Calculated properties

Q: What does r²SCAN give for Ni4BeSi7 (P-43m)?
A: The ε_d of occupied Ni states is -3.52 eV.